Calculated properties

## trigonal CaBaLi$_{2}$Sb$_{2}$ (P$\bar{3}$m1)
PBE0 results
volume: 27.8 Å³/atom

## hexagonal BiLiSr (P6$_{3}$/mmc)
PBEsol results
lowest optical phonon at the zone centre (negative if imaginary): 55.35 cm⁻¹

## cubic boron monosulfide (Fm$\bar{3}$m)
r2SCAN+rVV10 results
volume: 10.6 Å³/atom

## monoclinic InTlSe$_{2}$O$_{6}$F$_{2}$ (Pm)
r2SCAN results
formation energy: -1.31 eV/atom

## trigonal B$_{3}$N$_{2}$As (P3m1)
MACE-MPA-0 (machine-learned potential) results
volume: 8.3 Å³/atom

## rhombohedral Ag$_{3}$K$_{3}$P$_{2}$ (R$\bar{3}$m)
r2SCAN-L results
volume: 26.5 Å³/atom

## trigonal Sn$_{3}$S$_{2}$Se$_{4}$ (P3m1), +1% strain applied along the [0001] axis
r2SCAN+D3(BJ) results
volume: 25.4 Å³/atom

## VIr2Rh (P4/mmm)
PET-OMAD-S (machine-learned potential) results
remark: without LO-TO splitting
highest zone-center phonon frequency: 227 cm-1

## rhombohedral Zn$_{2}$Mg$_{2}$Se$_{3}$Te (R3m)
r2SCAN results
density: 4.347 g/cm³
mean distance to the nearest neighbour: 2.534 Å
lattice constant a: 4.190 Å
lattice constant c: 40.99 Å
mean distance from the Mg site to its 4 nearest neighbours: 2.569 Å

## CaLaZnIn (F-43m)
HSE06 results
formation energy: -0.47 eV/atom

## MgMnPt2 (Pmmm), at 4.5 GPa
SevenNet-0 (machine-learned potential) results
volume: 15.3 Å³/atom

## tetragonal CdBaTe$_{2}$ (I$\bar{4}$m2)
LDA (VWN) results
calculated smallest direct gap: 0.946 eV

## tetragonal ordered Sc$_{0.5}$Al$_{0.5}$N (P4/nmm), at a pressure of 4.5 GPa
HSE06 results
change in volume: -1.874 %

## monoclinic ordered PbGe$_{0.75}$Sn$_{0.25}$ (Cm)
MACE-MPA-0 (machine-learned potential) results
remark: doubtful: it relaxed to a cell whose proportions differ from the given one's by over 8%; without LO-TO splitting
highest zone-center phonon frequency: 195 cm-1

## CaZr2Pt2 (I4/mmm)
r2SCAN results
resistivity times mean free path, ρλ (along c): 14.34 10⁻¹⁶ Ω m²

## Ca2OS (R-3m)
HSEsol results
volume: 17.7 Å³/atom

## B19 AuTi
PBEsol results
lowest optical phonon at the zone centre (negative if imaginary): 76.60 cm⁻¹

## rhombohedral CdCaSe$_{2}$ (R$\bar{3}$m)
MS2 results
remark: doubtful: it includes the strain energy of another functional's geometry
formation energy: -1.28 eV/atom

## Pt5InAs (P4/mmm)
PET-MAD-S 1.6 (machine-learned potential) results
volume: 16.5 Å³/atom

## rhombohedral Ga$_{3}$Al$_{2}$CuO$_{8}$ (R3m)
MACE-MPA-0 (machine-learned potential) results
volume: 10.3 Å³/atom

## Sr2CaGaN3 (P4/mmm)
r2SCAN0 results
calculated smallest direct gap: 1.218 eV

## VWRhPt (Pmmm)
PBEsol results
calculated band gap: 0.00 eV

## orthorhombic magnesium orthostannate (Pbam)
LMBJ results
calculated smallest direct gap: 5.197 eV

## rhombohedral ZnCdMg$_{2}$Se$_{4}$ (R3m)
SevenNet-l3i5 (machine-learned potential) results
lowest optical phonon at the zone centre (negative if imaginary): 32.65 cm⁻¹